r2SCAN meta-GGA gives an O atom (bonded to 3 Ga; 3.85 Å from the defect) at an O vacancy holding two H (charge +2; as one H on metal and a hydroxyl; the missing O was bonded to 3 Ga; nearest metals Ga at 1.8 Å, Ga at 1.9 Å, Ga at 2.3 Å, Ga at 3.0 Å and Ga at 3.7 Å) in Ga2O3 (amorphous) (remark: such values missed their lab check; a learned potential made the glass) a ¹⁷O quadrupole coupling constant (C_Q) of 4.84 MHz and a η (EFG) of 0.64.
HSE06-D3(BJ)//r²SCAN+rVV10 gives the reaction La* + 3 HCl(g) + 2 pyridine(g) → La vacancy holding 3 H + LaCl3(py)2(g) (py = pyridine) at a top La atom (originally bonded to 6 O) on clean hexagonal La2O3(0001) surface (1.20 nm² cell) (remark: not checked against measurements) an energy change of the overall reaction per etched atom of -3.48 eV.
RPBE//rev-vdW-DF2 gives the reaction Ru(C2H5)Cp(CO)2* → Ru(C2H5)(CO)2* + (Cp)* on Ru(10-15) precovered with 8.9 CO per nm² (1.69 nm² cell) (remark: the barrier may be far too high, as the path may not begin at the reactant's lowest pose; any barrier to entering the layer is left out; DFT didn't follow the whole path) a transition-state level on the energy profile, with the gas-phase reactant as zero of 3.98 eV.
r²SCAN molecular dynamics predicts that one impact of a neutral 50 eV Ar atom on Si(100)-(2×1), with one Br on each dimer atom (incident along the normal, on a line that passes 0.93 Å from Br 2.1 Å above the top and 0.70 Å from Si at the top, slab at 0 K, depths below the host's highest atom, negative above it) (remark: one trajectory, not a mean) has an increase in potential energy at t = 297.1 fs of 24.80 eV and an increase in potential energy at t = 549.1 fs of 15.60 eV.
HSE06 hybrid DFT gives Zn on Al's site in wurtzite AlN (P63mc) (charge 0, spin 1/2, about C3v symmetry, nucleus: Zn with 4 N at 1.97 to 2.23 Å, part of the defect, 2.23 Å from the atom with the most spin) (remark: the isotropic part lacks core polarization) a ⁶⁷Zn Fermi contact parameter a of -49.7 MHz and an axial component (A∥ − A_iso)/2 of the ⁶⁷Zn hyperfine tensor of 8.65 MHz.
rev-vdW-DF2 gives Al(CH3)2 on Al3Ti(110) with Al termination and an Cl precoverage of 10.0 per nm² (1.4 nm² cell) (remark: this method missed its lab check on clean surfaces; the surface itself rearranges; the layer rearranges into a lower form than its reference; an adsorbed state may be short-lived; may include a further rebuilding of the surface) a ΔE_f (vs. Al(s), CH4(g), H2(g)) of 0.32 eV.
r2SCAN meta-GGA gives a Ga atom (with a share of the trapped electrons; neighbours O at 1.89, 1.90, 1.95 and 2.10 Å; nearest metal Ga at 2.38 Å; 1.45 Å from the defect) at an O vacancy with one H 3.9 Å away (charge -1; as H on metal; the missing O was bonded to 2 Ga and 2 Zn; the metals nearest to the vacant site are Ga at 1.4 Å, Ga at 1.7 Å, Ga at 2.1 Å, Ga at 3.0 Å and Ga at 3.6 Å) in amorphous Ga-Zn oxide (Ga:Zn = 5:1) (remark: such values missed their lab check; a learned potential made the glass; metals trap two of the electrons; the sign means little, as η is near 1) a ⁷¹Ga QCC (C_Q) of -12.6 MHz and a η (EFG) of 0.93.
HSE06 (relaxed in HSE06) gives interstitial hydrogen in amorphous indium magnesium oxide (In:Mg = 5:1) (mean over sites) (remark: a learned potential made the glass; not checked against measurements; in r2SCAN it would probably ionise first at some sites) a lowest barrier for a single H hop between metal atoms, charge state -1 of 0.69 eV.
PW6B95-D3(BJ)//ωB97X-D3(BJ) gives the gas-phase addition MoO2(acac)2 + HCHO → Mo(HCOO)(acac)2(OH) (acac: acetylacetonate) (remark: not checked against measurements) a molar reaction enthalpy Δ_rH at T = 298 K of -102.0 kJ mol⁻¹.
optB88-vdW//rev-vdW-DF2 gives the elementary step SiH2I2* → SiHI2* + H* on the Si termination of CoSi2(111) at 5.4 nm⁻² Co precoverage (1.12 nm² cell) (remark: the same calculation in rev-vdW-DF2 missed its lab check on clean surfaces' barriers; no saddle was found on the path; it binds differently on the clean surface; the clean surface's value is doubtful) a change in energy of the proposed path's highest point on going from the clean to the covered surface, both measured from the gas of -2.46 eV.
r²SCAN with half a core hole predicts that an O atom (neighbours Zn at 1.93 Å (which has 4 O), In at 2.07 Å (6 O), In at 2.10 Å (5 O)) in amorphous oxide of In and Zn in the atomic ratio 5:1 (defect-free, quenched sample 6, 1 eV broadening, energy scale calibrated to ZnO's measured peak) (remark: such values missed their lab check; a learned potential made the glass) has an O K-edge onset energy (σ = 0.25 Mb) of 530.95 eV, a centroid energy of the O K-edge absorption spectrum between 528 and 548 eV of 538.58 eV, an O K-edge XAS peak position (1st of 3 peaks) of 533.3 eV, an E_peak (O K-edge XAS, 2nd of 3 peaks) of 539.4 eV and an O K-edge XANES peak position (peak 3 of 3) of 541.6 eV.
DD-PBE0 on HSE06 geometries gives Ag on Si's site in 4H-SiC (P63mc) (4H polytype, charge -1, spin 1, on the hexagonal site of Si, about C3v symmetry, nucleus: Ag with 4 C at 2.13 to 2.15 Å, part of the defect, 2.14 Å from the atom with the most spin) a Voronoi spin population of the atom of 0.349 electrons.